Simulation summary

| crystal | system | theory | remark | result |
|---|---|---|---|---|
| hydrogenated a-SiC containing 42 atom % H (Si40C44H60 supercell) | reaction Si-C + H2O → Si-OH + H-C of one molecule with one Si-C bond, at one 1.9 Å bond picked as typical, with the attacked Si bonded to 4 C, and the leaving C to 2 H and 2 Si at angles of 106°, 108° and 109° to the bond | transition-state theory on r2SCAN+rVV10 | not checked against measurements; the glass is a bond-switching model; no tunnelling or back reaction | decadic logarithm of the kinetic prefactor in s⁻¹ with the zero-point vibrational term at 25 °C 14.4; log10 of the first-order rate constant in s⁻¹ at 400 °C for a molecule adjacent to the bond -9.9; log10 per-bond rate (s⁻¹, equilibrated with 1 bar of gas, 400 °C) -15.4; decadic logarithm of the kinetic prefactor in s⁻¹ with the zero-point vibrational term at 400 °C 13.0; log10 of the first-order rate constant in s⁻¹ at 900 °C for a molecule adjacent to the bond -0.6; log10 per-bond rate (s⁻¹, equilibrated with 1 bar of gas, 900 °C) -6.5 |
| a-SiCN:H (39 at.% H, Si36N22C28H54) | reaction Si-C + NH3 → Si-NH2 + H-C of one molecule with one Si-C bond, at one 1.85 Å bond picked as typical, with the attacked Si bonded to 1 H, 1 N and 2 C, and the leaving C to 1 H and 3 Si at angles of 106°, 110° and 116° to the bond | transition-state theory on r2SCAN+rVV10 | not checked against measurements; the glass is a bond-switching model; other bonds change too; no tunnelling or back reaction | decadic logarithm of the kinetic prefactor in s⁻¹ with the zero-point vibrational term at 900 °C 12.0 |
| Si2N2O (amorphous) | reaction Si-N + HF → Si-F + H-N of one molecule with one Si-N bond, at one 1.75 Å bond picked as typical, with the attacked Si bonded to 2 O and 2 N, and the leaving N to 3 Si at angles of 131° and 132° to the bond | transition-state theory on r2SCAN+rVV10 | not checked against measurements; a learned potential made the glass; rough, as the saddle's unstable mode wasn't resolved; no tunnelling or back reaction | decadic logarithm of the kinetic prefactor in s⁻¹ with the zero-point vibrational term at 900 °C 11.9 |
| amorphous hydrogenated silicon-rich nitride (SiN:H) with 13 atomic percent hydrogen (simulation cell Si52N56H16) | reaction Si-H + HF → Si-F + H2 of one molecule with one Si-H bond, at one 1.48 Å bond picked as typical, with the attacked Si bonded to 1 H and 3 N, and the leaving H to 1 Si | transition-state theory on r2SCAN+rVV10 | not checked against measurements; the glass is a bond-switching model; no tunnelling or back reaction | decadic logarithm of the kinetic prefactor in s⁻¹ with the zero-point vibrational term at 900 °C 12.6 |